1. clean CoSi2(111) terminated by a Si-Co-Si trilayer, reaction aniline → NHPh* + H* (by N-H scission), 1.10 nm² periodic slab model: r²SCAN+rVV10 (remark: not checked against measurements) ΔEr for forming the adsorbed products from the non-interacting reactants, with the surface annealed -1.79 eV
2. non-crystalline SiO2 with 4.1 surface OH groups per square nanometer, reaction O-[C3H9Si]* + Ta(NtBu)(NMe2)3 → O-Ta(NtBu)(NMe2)2* + [C3H9Si]NMe2 (Ta(NtBu)(NMe2)3 = (tert-butylimido)tris(dimethylamido)tantalum) at a full inhibitor layer of (dimethylamino)trimethylsilane (bound by SiMe3(NMe2) + H* → SiC3H9* + C2H7N; 2.8 per nm²), 1.45 nm² periodic slab model: rev-vdW-DF2//r²SCAN+rVV10 (remark: not checked against measurements; one patch of a glass that a learned potential made; the slab has a lower form) energy change of reaction from isolated reactants to adsorbed products 0.79 eV, energy of the separated products relative to the separated reactants -0.07 eV
3. amorphous HfO2 with 6.7 OH per nm², reaction O-H* + HfCl4 → O-HfCl3* + HCl at a full inhibitor layer of phenylphosphonic acid (bound by PhPO3H2 + OH* → PC6H5O3* + H* + H2O; 3.3 per nm²), less one molecule per cell,, 1.19 nm² cell: ωB97M-V//r²SCAN+rVV10 (remark: not checked against measurements; one patch of a glass that a learned potential made) energy of the separated products relative to the separated reactants -0.85 eV
4. Si0.5Ge0.5(100)-(2×1), with one H on each dimer atom, reaction Si-H* + RuO4 → Si-(RuO4·H)*, 1.22 nm² cell: HSE06-D3(BJ)//r²SCAN+rVV10 (remark: not checked against measurements; one random arrangement of the alloy) energy change of reaction from isolated reactants to adsorbed products -3.63 eV